Task: estimate the PBEsol result for GaAlNi2Pd2Pt2 (Pmmm) (2:2 superlattice).
Answer: net magnetization 0.13 μB/atom

Task: estimate the r2SCAN+SOC result for Fe3Ir4Cu (P4/mmm) (remark: not the ground state).
Answer: net magnetization 1.21 μB/atom

Task: estimate the PBEsol result for Pd3Sc2Sm (P4/mmm).
Answer: net magnetization 1.00 μB/atom

Task: estimate the PBEsol+SOC result for MnFeB (P4/mbm) (1 + 1 superlattice).
Answer: net magnetization 0.51 μB/atom

Task: estimate the PBEsol result for CoIr3 (I4/mmm).
Answer: net magnetization 0.30 μB/atom

Task: estimate the PBEsol+SOC result for Pt3Ni3Mo2 (R-3m) (1:1 superlattice) (remark: doubtful).
Answer: net magnetization 0.24 μB/atom

Q: What does r2SCAN give for TiRb2Cl5 (P4/mmm)?
A: The net magnetization is 0.12 μB/atom.

Task: estimate the LDA result for Co2Rh2RuAg (Pmm2) (1:1 superlattice).
Answer: net magnetization 0.64 μB/atom

Q: What does PBEsol give for Pd5Fe (Cmmm)?
A: The net magnetization is 0.82 μB/atom.

Q: What does PBEsol give for Zn2GdSiGe (P4/mmm) (1:1 superlattice)?
A: The net magnetization is 1.39 μB/atom.

Task: estimate the LDA result for Mn2PtNi3 (P4/mmm).
Answer: net magnetization 1.28 μB/atom

Q: What does PBEsol give for Pd2MnSi (Cmcm)?
A: The net magnetization is 1.01 μB/atom.

Q: What does PBEsol give for Cu3PtCo2 (Amm2)?
A: The net magnetization is 0.60 μB/atom.

Task: estimate the PBEsol result for GdAsO4 (I41/amd).
Answer: net magnetization 1.17 μB/atom

Q: What does PBEsol give for Ga2Pu (P6/mmm)?
A: The net magnetization is 1.84 μB/atom.

Task: estimate the TASK result for Bi2Eu2Sr (P-3m1).
Answer: net magnetization 2.80 μB/atom

Q: What does HISS give for Ag2Zn2FeHf (Imm2) (1:1 superlattice)?
A: The net magnetization is 0.35 μB/atom.

Q: What does r2SCAN give for Ir7CoFe4 (Cmmm) (remark: not the ground state)?
A: The net magnetization is 1.20 μB/atom.

Q: What does r2SCAN give for Ni6PtMn (P4/mmm) (2:2 superlattice)?
A: The net magnetization is 1.05 μB/atom.

Q: What does SCAN+rVV10 give for Mn2Ca2SbAsH2 (P2_1/m) (2:2 superlattice) (remark: not the ground state; doubtful: the cells may be in different spin or electronic states, so their differences needn't come from the stated change)?
A: The net magnetization is 0.78 μB/atom.

Task: estimate the r2SCAN result for MnRuAs2P2 (P2/m) (1 + 1 superlattice).
Answer: net magnetization 0.31 μB/atom

Q: What does r2SCAN give for PtMnFe2 (P-6m2)?
A: The net magnetization is 2.47 μB/atom.

Q: What does r2SCAN give for CoCr3Ta2 (R-3m) (remark: doubtful)?
A: The net magnetization is 0.48 μB/atom.

Task: estimate the r2SCAN+rVV10 result for a sheet of NpO2F2.
Answer: net magnetization 0.20 μB/atom

Task: estimate the TASK result for CsHoSe2 (R-3m).
Answer: net magnetization 1.00 μB/atom

Task: estimate the r2SCAN result for Ni4Mn2PtFe (Amm2).
Answer: net magnetization 1.67 μB/atom

Task: estimate the PBEsol result for VHf4 (C2/m).
Answer: net magnetization 0.29 μB/atom

Q: What does r2SCAN give for AlRuFeP (Pmm2) (2:2 superlattice) (remark: doubtful)?
A: The net magnetization is 0.28 μB/atom.

Task: estimate the v2-sregTM result for Co4Si (I4/m).
Answer: net magnetization 0.90 μB/atom

Q: What does HSE12 give for Co3Fe3Pd2Pt2 (Pmn2_1) (2:2 superlattice)?
A: The net magnetization is 1.72 μB/atom.

Task: estimate the PBEsol result for Ni3Pt2Pd2Mn (I4mm) (1:1 superlattice).
Answer: net magnetization 0.83 μB/atom

Q: What does PBEsol give for Fe2Ga (P-3m1)?
A: The net magnetization is 1.46 μB/atom.